First-principles data

Compound & Space group & System & Method & Remark & Result \\
\hline
InGaSe₂ & No. 51 & - & r²SCAN+D3(BJ) & - & hole effective mass m_h* harmonically averaged over directions 0.271 mₑ \\
BiSbSe2Te & R3m & sheet, 2 layers & DFT (LDA) & - & electron affinity (EA) 5.07 eV \\
WPt₂Cu & No. 65 & - & AM05 & - & DOS within ~0.4 eV of E_F 0.496 states/eV per atom \\
LaRuCo₂ & No. 160 & - & SevenNet-l3i5 (machine-learned potential) & - & volume per atom 18.4 Å3/atom \\
Heusler TiCu₂Al & - & Nb(Ti) center, 1 in 8 & r²SCAN+SOC & - & DOS within ~0.4 eV of E_F 0.442 states/eV per atom \\
Zr₄InN₃ & No. 194 & neutral V(N) center (site 1 of 2), 48-atom cell, from the pure elements & DFT (LDA) & doubtful: it includes the strain energy of another functional's geometry & defect formation enthalpy ΔH_f 4.18 eV \\
chromium disulfide (CrS₂) & No. 160 & two-dimensional crystal, 2 layers & rMGGAC & - & electron effective mass m* 0.87 mₑ \\
Cd₅SSe₄ & No. 119 & (100) facet, 8.5 Å film & DFT-HSE06 & - & mean distance to the closest neighbouring atom 2.572 angstrom; film thickness t from the outermost nuclear positions 6.976 angstrom; minimum distance between any two atoms 2.484 angstrom \\